Compound & System & Functional & Result \\
\hline
gas-phase oxidative addition Ru(CH3)Cp(CO) + SiH4 → RuH(SiH3)(CH3)Cp(CO) & - & ωB97X-D3(BJ) & Hirshfeld atomic charge on ruthenium in reactant 1 0.32 e; length of the reacting Si–H bond in the second reactant 1.48 Å; second-reactant Mayer bond order for the Si–H bond that undergoes reaction 0.96; Hirshfeld charge at the Si center of the second reactant 0.29 e \\
gas-phase reaction Ru(chd)(CO)2 + HOSiH2OSiH2OH → RuH(OSiH2OSiH2OH)(chd)(CO)2 & second reactant: a molecular model of a pair of neighbouring silanols; surface modeled: silica; chd: 1,3-cyclohexadiene & ωB97X-D3(BJ) & Hirshfeld atomic charge on ruthenium in reactant 1 0.30 e; length of the reacting H–O bond in the second reactant 0.97 Å; second-reactant Mayer bond order for the H–O bond that undergoes reaction 0.93 \\